HgSO$_4$·H$_2$O (Pna2$_1$), (010) facet by r2SCAN+rVV10 => surface formation energy 0.43 J/m^2
Ba$_2$CaO$_3$ (Fddd) by DFT (r2SCAN) => modulus of rigidity (G) 43 GPa, E 109 GPa